DFT results

Ba4NaSb3O (I4/mcm, tetragonal) / r2SCAN+rVV10 / electrons per atom (filled shells, O 2p) 5.3 / band centre from the valence band top (filled shells, O 2p) -2.88 eV
Fe5Hf2B4 (Fmmm, orthorhombic) / r2SCAN meta-GGA / electrons per atom (filled shells, Hf 5d) 3.0 / band centre from the Fermi level (filled shells, Hf 5d) -3.12 eV / electrons per atom (filled shells, Fe 3d) 6.8 / band centre from the Fermi level (filled shells, Fe 3d) -2.68 eV / electrons per atom (filled shells, B 2p) 2.7 / band centre from the Fermi level (filled shells, B 2p) -4.03 eV
Fr2IBr (R-3m) / r2SCAN+rVV10 / field gradient Vzz (Fr) 0.57 ×10²¹ V/m² / field gradient's asymmetry (Fr) 0.00 / field gradient Vzz (I) 1.51 ×10²¹ V/m² / field gradient's asymmetry (I) 0.00 / quadrupole coupling size (I) 25.1 MHz / highest NQR line (I) 7.53 MHz
Y2(CN2)3 (C2/m) / r2SCAN meta-GGA / bulk over shear modulus 2.35 / longitudinal sound speed 6.96 km/s / transverse sound speed 3.62 km/s / mean sound speed 4.05 km/s / Debye temperature 517 K / minimum lattice thermal conductivity 1.4 W/(m K)
Sn2Ir3Zr2 (R3m, rhombohedral) / r2SCAN meta-GGA / states at Fermi level with spin-orbit coupling 0.55 per eV per atom
RhPd3Sb2 (Ibam) / r2SCAN meta-GGA / resistivity times mean free path along worst axis 35.1 ×10⁻¹⁶ Ω m²
NiZn4Se5 (P1, triclinic) / r2SCAN meta-GGA / elastic constant (C44) 29.4 GPa / elastic constant (C55) 34.1 GPa / elastic constant (C66) 22.0 GPa / elastic constant (C14) 14.2 GPa / elastic constant (C15) 2.6 GPa / elastic constant (C16) -2.7 GPa
Co2MgSc6 (Immm, orthorhombic) / r2SCAN meta-GGA / bulk modulus 66 GPa